DFT results

With r²SCAN, we obtain for interstitial carbon in a stack of amorphous Al2O3 sandwiched between Ru(0001) electrodes (1.1 Å from the outermost electrode layer at interface 1, areal density 10.5×10¹³ cm⁻²) (remark: one site in one model) a defect-to-electrode electron transfer (Bader charge analysis) of -0.61, a nearest-neighbor distance of the C atom, to Ru of 1.890 Å and a net Bader charge of the C atom of -0.68 e. Calculations on a Ga atom (bonded to 5 O at 1.85 to 2.20 Å; 3.3 Å from the defect's centre; 4.1 Å into the amorphous InGaZnO4 from the interface) at interstitial H (charge +1; 6.8 Å into the amorphous InGaZnO4 from the interface) in a stack of amorphous InGaZnO4 with an amorphous HfO2 overlayer with PBEsol ΔSCF on HSE06 geometries (remark: atoms' shifts narrowly missed their lab check; one small model of the interface) yield a defect-induced shift in the Ga 2p binding energy of the same atom of 0.44 eV, a Ga 2p initial-state shift referenced to the same atom without the defect of 0.41 eV and a final-state relaxation contribution to the Ga 2p BE shift vs. the same atom with no defect of 0.03 eV. With DD-PBE0 on HSE06 geometries, we obtain for a complex of strontium replacing hafnium and hydrogen at an interstitial site in ferroelectric orthorhombic HfO2 (charge 0, spin 1/2, about C1 symmetry, nucleus: Hf with 7 O at 2.02 to 2.24 Å, 3.1 Å from the atom with the most spin) (remark: this charge is never the stable one; the electron may be partly the host's own) an integrated spin magnetization in the atom's Voronoi volume of -0.005 electrons. Calculations on Nb [Im-3m] (in tension along [111], other stresses relaxed) with r²SCAN (remark: past the first instability in r2SCAN) yield a lateral strain ε_lat parallel to [1-10] at 30% axial extension of -7.6 %, a lateral strain ε_lat parallel to [1-10] at 32.5% axial extension of -8.0 %, a lateral strain ε_lat parallel to [1-10] at 35% axial extension of -8.4 %, a lateral strain ε_lat parallel to [1-10] at 36.4% axial extension of -8.7 %, a lateral strain ε_lat parallel to [1-10] at 37.5% axial extension of -9.0 % and a lateral strain ε_lat parallel to [1-10] at 40% axial extension of -9.6 %. Calculations on the reaction HF(g) → HF(surface, split or whole) on 4H-SiC(11-20), originally bare, with an adsorbed HF density of 14.9 nm⁻² (1.07 nm² supercell) with rev-vdW-DF2//r2SCAN+rVV10 (remark: r2SCAN+rVV10 missed its lab check on metals; a rebuilt layer, which a real surface needn't reach) yield a mean energy of reaction for building up this coverage from zero of -2.57 eV and an average reaction energy from 11.2 per nm² to this coverage of -1.52 eV. Calculations on cleavage through a sheet of Zr on Rh sites in the (111) plane of Rh [Fm-3m] (4.0 Zr per nm² or 1 per 4 primitive cells of the plane, neutral cell, cut between atomic planes 2.19 Å apart) with RPBE on rescaled r2SCAN geometries (remark: not checked against measurements; may be of another magnetic state) yield a change in the work of rigid separation from the pure host value, per zirconium atom of 0.09 eV, a critical stress σ_c for rigid cleavage, estimated at the r²SCAN peak-stress opening of 28.1 GPa and a relative change in peak traction compared with the pure crystal, estimated at the r2SCAN peak opening of -5.6 %. Calculations on the third transition state in the aqueous oxidation of the Si-Ge bond of SiF3-Ge(GeH3)3 (a cluster model of SiGe) by peracetic acid (3 further explicit waters, etchant at 1 mol/L, multistep oxidation; at this point: Ge-O forms, Si-Ge breaks and O-O breaks) with B3LYP-D4/C-PCM yield a length of the Si–Ge bond to the leaving group of 2.472 Å and an unsigned wavenumber of the imaginary mode of 450 cm^-1. With r²SCAN, we obtain for an O atom (bonded to 2 In and 1 Ga; 2.92 Å from the defect) at an O vacancy with one H 2.6 Å away (charge -1; as H on metal; the missing O was bonded to 3 In and 1 Ga; the metals nearest to the vacant site are In at 1.7 Å, Ga at 2.2 Å, In at 2.2 Å, Ga at 2.5 Å and Ga at 3.5 Å) in amorphous indium-gallium oxide (2:1 In:Ga) (remark: not checked against measurements; a learned potential made the glass; metals trap two of the electrons, and in HSE06 such forms are almost never as stable as charge +1; without the cell's charged background, about 0.2 eV higher per unit of positive charge; with the core hole its sign may differ) an O 1s BE shift (initial state only) vs. mean O BE of the defect-free film of 0.19 eV and an initial-state chemical shift of the O 1s XPS binding energy from the same atom's defect-free value of 0.44 eV. With PBEsol on HSE06 geometries, we obtain for a complex of a phosphorus-on-indium antisite and a phosphorus-on-indium antisite in InP (-1 charge state, S = 1/2, symmetry close to C1) (remark: this charge is never the stable one) a summed spin population Σρ(In) of 0.26 electrons and a summed spin population Σρ(P) of 0.74 electrons. Calculations on Mg on In's site next to N on O's site in bixbyite In2O3 [Ia-3] (charge +2, C1 symmetry, local vibrational mode: the highest of 2, mainly a stretch of O-N) with RPBE at r2SCAN's lattice (remark: its lab check passed, but had no case like this) yield a vibrational frequency in the harmonic approximation of 1356 cm^-1. Calculations on Si–N bond cleavage by H3PO4 together with H3O⁺ in the silicon nitride cluster model Si(NH2)2(OH)-NH2 in aqueous solution (reactants plus 3 explicit H2O, preformed etchant complex conc. 1 M, associative mechanism) with PBE0-D3(BJ)/SMD//B3LYP-D4 (remark: this method missed its lab check) yield a relative Gibbs energy of intermediate 4 (adduct, 25 °C, separated reactants taken as zero) of -141.7 kJ mol⁻¹, a ΔG(TS5, Si-N breaking) at 25 °C relative to separated reactants of -96.2 kJ mol⁻¹ and a G(product complex) − G(separated reactants) at 25 °C of -179.0 kJ mol⁻¹. Calculations on the gas-phase protolysis Sc(OH)2Cl + H2O → Sc(OH)3 + HCl with ωB97X-D3(BJ) yield a first reactant's reacting Sc–Cl bond length of 2.33 Å, a Mayer's bond order for the reacting scandium-chlorine bond in the first-listed reactant of 0.95, a Hirshfeld charge of Sc in the first reactant of 0.81 e, a length of the hydrogen–oxygen bond that reacts in the second reactant of 0.96 Å and a H-O Mayer BO (reacting bond, reactant 2) of 1.00. Calculations on an O atom (bonded to 1 Ga and 2 Zn; 3.37 Å from the defect) at an O vacancy (charge +2; the missing O was bonded to 1 Ga and 2 Zn; nearest metals Zn at 2.2 Å, Zn at 2.3 Å, Ga at 2.7 Å, Ga at 3.1 Å and Zn at 3.3 Å) in amorphous gallium-zinc oxide (1:5 Ga:Zn) with HSE06 on r2SCAN geometries (remark: such values missed their lab check; a learned potential made the glass; includes a lasting rearrangement of the glass) yield a C_Q (e²qQ/h) of ¹⁷O of 5.24 MHz. Calculations on the intermediate in the aqueous cleavage of the Si-O bond of Si(CH3)(OH)2-OSiH3 (a cluster model of a low-k organosilicate) by OH⁻ (4 further explicit waters, etchant at 1 mol/L, associative path; at this point: adduct) with ωB97M-V/SMD//B3LYP-D4 yield a bond order (Wiberg) of the Si–O linkage to the departing fragment of 0.46, an IAO partial charge of the central Si of 1.76 e and an IAO charge q(O) of the leaving atom of -1.02 e. With optB88-vdW//rev-vdW-DF2, we obtain for MoOCl4* → MoCl4* + O* on H-precovered, Si-terminated tetragonal MoSi2(112) (7.3 H/nm²) (supercell area of 1.24 nm²) (remark: the same calculation in rev-vdW-DF2 missed its lab check on clean surfaces' barriers; the barrier may be too high, as the path starts above the reactants' lowest state; the surface itself rearranges; the layer rearranges into a higher form than its reference, and a lower one may exist; any barrier to entering the layer is left out) an E_TS relative to the gas-phase reactant of -1.20 eV. Calculations on a complex of calcium replacing aluminum and hafnium replacing aluminum in α-Al2O3 (charge +1, spin 1/2, about C1 symmetry, nucleus: O with 4 Al at 1.84 to 1.98 Å, 2.79 Å from the atom with the most spin) with r2SCAN on HSE06 geometries yield a ¹⁷O quadrupolar coupling constant C_Q of 1.92 MHz and an integrated spin magnetization in the atom's Voronoi volume of 0.030 electrons. Calculations on a free-standing Hf0.5Zr0.5O2 slab (parent phase: polar orthorhombic Pca21, orientation: (001), cation layers: 6) (c polar axis, Hf and Zr ordered in alternate planes, 1×2 lateral cell, 2 pairs of OH⁻ (positive face) and H⁺ (negative face), 1 Ba at Hf sites plus 1 O vacancy per 53 Å² cell, dopants in the surface cation layer of the positive face) with LDA on r2SCAN+rVV10 geometries (remark: not checked against measurements; includes a lasting rearrangement of the host; sensitive to the arrangement of H) yield an E_vac offset change vs. undoped film (P+ face minus P− face) of 0.19 eV. With r²SCAN, we obtain for Ti migration by the vacancy mechanism in CaF2 [Fm-3m] (path: the lowest for long-range travel, on Ca's site, paired with a vacancy of Ca, charge 0) (remark: not checked against measurements) a migration energy ΔE_m of 1.74 eV. Calculations on the band of the antisymmetric N-C stretch of CH3 bonded to N (mixed with the rock of CH3 bonded to N; the lower in wavenumber of 2 such; one mode per cell) at the reacting site after the step SiMe3(NMe2) → SiMe3* + NMe2* on uncovered (110) face of tungsten (1.1 nm² surface cell) with PBEsol (remark: such values missed their lab check in r2SCAN+rVV10; the product may have lower forms) yield a vibrational frequency in the harmonic approximation of 988 cm^-1. With LDA on r2SCAN+rVV10 geometries, we obtain for Be replacing Ga at the 180° (21-30) DW in wurtzite-phase GaN (stepped IDB* (a kink each 2½ cells), propagating through movement of those kinks, net defect charge -1, one defect in each 87 Å² of wall) (remark: not checked against measurements; uncorrected for its images' field, which can attract the wall) a domain-wall step barrier through the defect, easier direction of 1.103 eV, a barrier to the wall stepping through the defect in the less favorable direction of 1.104 eV, an overall activation energy for the domain wall to cross the defect, easier direction of 1.280 eV and a maximum cumulative energy rise as the domain wall passes the defect, harder direction of 1.281 eV. Calculations on one B atom on free-standing monolayer 1H-MoS2 with a double S vacancy spanning both faces at minimum separation with RPBE-D3(0) on r2SCAN+rVV10 geometries (remark: r2SCAN+rVV10 missed the one such barrier measured; bonds of the sheet break open; partly strain, at r2SCAN+rVV10's lattice constant) yield a transition-state energy E_TS for penetration (isolated-atom reference) of -4.53 eV and a penetration TS energy referenced to an adatom on the defect-free sheet of -1.77 eV. With PBEsol on r2SCAN geometries, we obtain for vacancy-mediated nickel diffusion in NbSi2 [P6222, no. 180] (occupying the Nb lattice site, associated with a missing Nb atom) (remark: not checked against measurements) an E_b(solute–vacancy), with E_b > 0 for attraction of 0.17 eV. Calculations on a complex of lithium replacing aluminum and a vacant nitrogen site in AlN (charge -2, spin 1/2, about Cs symmetry, nucleus: Al with 3 N at 1.92 to 1.96 Å, 2.99 Å from the atom with the most spin, mean of 2 alike) with PBEsol on HSE06 geometries (remark: the sign means little, as η is near 1) yield a ²⁷Al nuclear quadrupole coupling constant (NQCC) of -4.38 MHz. Calculations on the etch step SF4(g) → F (on 1 Cu) + SF3 (on 1 O), with the surface's Cu-Cu, Cu-Cu, Cu-Cu, Cu-Cu and Cu-Cu formed, and Cu-Cu, Cu-Cu, Cu-Cu, Cu-Cu and Cu-Cu parted (SF4 breaking its S-F bond) on uncovered Cu2O (111) crystal face (cell area 1.24 nm²) with rev-vdW-DF2//r2SCAN+rVV10 (remark: not checked against measurements; the reference surface relaxed to a lower form; the surface is metastable, as it has a lower form) yield an initial-state adsorption energy E_ad (negative for binding) of -0.75 eV and a product energy minus the sum of the isolated reactant energies of -0.85 eV.